DFT (r2SCAN) predicts that a Zn atom (bonded to 3 O and 1 H; to 4 O without the defect; 2.24 Å from the defect) at an O vacancy holding one H (charge -1; as H on metal; the missing O was bonded to 1 Ga and 2 Zn; nearest metals Ga at 1.8 Å, Zn at 2.3 Å, Zn at 2.7 Å, In at 3.1 Å and Ga at 3.8 Å) in underdense amorphous InGaZnO₄ of density 4.75 g/cm³ (remark: not checked against measurements; a learned potential made the glass; metals trap two of the electrons, and in HSE06 such forms are almost never as stable as charge +1; without the cell's charged background, about 0.2 eV higher per unit of positive charge; with the core hole its sign may differ) has an initial-state Zn 1s binding-energy shift (relative to its element's mean in the defect-free film) of 0.38 eV and an initial-state Zn 1s binding-energy shift (relative to the same atom without the defect) of 0.53 eV.
HSE06-D3(BJ)//r²SCAN+rVV10 with a ωB97M-V cluster correction gives the etch step (*O)3SiF + PF5(g) → (*O)2SiF2 + *OPF4 (PF5 breaking the Si-O back bond) on noncrystalline SiO₂ surface with 4.1 OH per 100 Å² (at the Si that starts bonded to F at 1.56, O at 1.61, O at 1.62 and O at 1.63 Å, whose 1.61 Å bond breaks, 1.45 nm² cell) (remark: r2SCAN+rVV10 missed its lab check on barriers; one patch of a glass that a learned potential made; one site of one small amorphous model; the surface is metastable, as it has a lower form) an activation barrier (from the adsorbed state) of 1.29 eV, a transition-state energy (relative to the separated reactants) of 0.59 eV, a reverse barrier of 0.74 eV and an overall barrier (largest rise from any state to a later one) of 1.29 eV.